Calculated properties

According to DFT (r2SCAN), Ba2LaTeO6 (I4/m, no. 87) has a reflectance (450 nm) of 16 %, a reflectance (550 nm) of 13 %, a reflectance (633 nm) of 11 % and a reflectance (650 nm) of 11 %. According to DFT (r2SCAN), ScTiAg (P4/nmm, no. 129) has a mean Bader basin volume (Sc) of 12.7 Å³, a mean Bader basin volume (Ti) of 21.2 Å³ and a mean Bader basin volume (Ag) of 24.2 Å³. According to r2SCAN+rVV10 shifted to the HSE06 gap, C12H13Cl3O (P21, no. 4) has an onset of direct absorption at 1 per μm of 4.33 eV, a calculated onset above band gap of 0.07 eV, an onset of direct absorption at 10 per μm of 4.50 eV, a direct absorption at 589 nm of 0.00 per μm and an efficiency of an ideal solar cell 0.5 μm thick by direct absorption of 0.0 %. At the DFT (r2SCAN) level, KLi3Pa2S6 (C2/m, no. 12) shows a volume of 24.4 Å³ per atom. According to r2SCAN+rVV10, Sr2GaGeTe5 (Cmc21, no. 36) has a states at Fermi level with spin-orbit coupling of 0.32 per eV per atom. At the DFT (r2SCAN) level, BaAuSF (Cmme, no. 67) shows a gap slope with pressure of -17.0 meV/GPa, a calculated gap slope with log volume of 0.89 eV, a calculated least direct gap slope with log volume of 0.79 eV and a hydrostatic bulk modulus of 52.3 GPa. At the r2SCAN shifted to the HSE06 gap level, Cu3Zn3Te2O12 (I213) shows a refractive index at long wavelengths of 2.04, an electronic permittivity of 4.17, a refractive index at 589 nm of 2.11, a Abbe number of 17, an onset of direct absorption at 1 per μm of 3.13 eV and a calculated onset above band gap of 0.22 eV. According to r2SCAN+rVV10, TlGdMnS3 (Cmcm, no. 63) has a mean Bader charge (Tl) of 0.66 e, a mean Bader charge (Gd) of 1.90 e, a mean Bader charge (Mn) of 1.12 e and a mean Bader charge (S) of -1.22 e. According to DFT (r2SCAN), BaTi2As2 (I4/mmm) has a states at the Fermi level of 0.80 per eV per atom. At the DFT (r2SCAN) level, Cr2Mn21C6 (P1) shows a states at the Fermi level per eV per atom of its element (Cr 3d) of 0.26, a states at the Fermi level per eV per atom of its element (Mn 3d) of 0.52 and a states at the Fermi level per eV per atom of its element (C 2p) of 0.087. At the DFT (r2SCAN) level, Mn8Si2B3 (Pmmn, no. 59) shows a mean Bader charge (Mn) of 0.49 e, a mean Bader charge (Si) of -0.69 e and a mean Bader charge (B) of -0.85 e. According to DFT (r2SCAN), MgAl2GeO6 (C2/c, no. 15) has a quadrupole coupling size (Al) of 6.60 MHz, a highest NQR line (Al) of 1.85 MHz, a field gradient Vzz (Ge) of -8.12 ×10²¹ V/m², a field gradient's asymmetry (Ge) of 0.06, a quadrupole coupling size (Ge) of 38.5 MHz and a highest NQR line (Ge) of 6.41 MHz.